Computed values

## (101) surface of α-cristobalite SiO2 with a single-silanol density of 4.9 nm⁻², C atom (in C8H21HfO4; bonded to 2 H, O and C; C-O 1.45 Å, C-C 1.51 Å) of reacted Hf(OEt)4 (turned into C8H21HfO4 (with H from the slab, on O)), coverage 0.61 × 10¹⁴ cm⁻²
HSE06 ΔSCF on r2SCAN+rVV10 geometries results
remark: its lab check passed, but had no case like this; other products may be lower
C 1s BE (vs. E_vac of the adsorbate-free surface, one-point calibration to experiment): 292.20 eV